Simulation summary

molybdenum film growth reaction Mo(CO)₆(g) + 3 H₂O₂(g) → Mo(s) + 3 CO₂(g) + 3 CO(g) + 3 H₂O(g) | optB88-vdW//rev-vdW-DF2 (remark: this method missed its lab check, putting depositions too far uphill) | electronic reaction energy -7.40 eV | reaction free energy with each gas at 1 bar (200 °C) -10.70 eV | reaction free energy with each gas at 1 bar (300 °C) -11.35 eV | reaction free energy with each gas at 1 bar (400 °C) -11.98 eV
reaction Rh(EtCp)(chd)(g) + 35/2 H2(g) → Rh(s) + 13 CH4(g), chd: 1,3-cyclohexadiene | RPBE//rev-vdW-DF2 (remark: this method missed its lab check, putting depositions too far uphill) | electronic reaction energy -15.45 eV | reaction free energy with each gas at 1 bar (200 °C) -10.63 eV | reaction free energy with each gas at 1 bar (300 °C) -10.15 eV | reaction free energy with each gas at 1 bar (400 °C) -9.61 eV
reaction Ru(CH2CHCH2)2(cod)(g) + 28 H2O(g) → Ru(s) + 14 CO2(g) + 39 H2(g), cod: 1,5-cyclooctadiene | r²SCAN+rVV10//rev-vdW-DF2 (remark: this method missed its lab check, putting depositions too far uphill) | electronic reaction energy 16.31 eV | reaction free energy with each gas at 1 bar (200 °C) -3.37 eV | reaction free energy with each gas at 1 bar (300 °C) -6.02 eV | reaction free energy with each gas at 1 bar (400 °C) -8.78 eV